Simulation summary

Crystal  Space group  Theory  Remark  Total magnetic moment per atom [Bohr magnetons per atom]
Cd$_2$In$_2$Se$_5$  R3m  r2SCAN+rVV10  -  0.00
Ba2IrO6  Fm-3m  r2SCAN meta-GGA  -  0.09
NaO$_8$V$_3$  P2$_1$/m  r2SCAN meta-GGA  -  0.00
KPr$_2$Te$_3$  P$\bar{3}$m1  r2SCAN+rVV10  4f moments left out  0.00
CaCrO$_4$·H$_2$O  Pbca  r2SCAN meta-GGA  -  0.00
Cu$_2$SSnTe$_2$  Imm2  r2SCAN+rVV10  -  0.00
As$_2$FeO$_6$  P$\bar{3}$1m  HSE06 hybrid DFT  -  0.00
Hf$_2$Te  C2/m  DFT (PBEsol)  -  0.00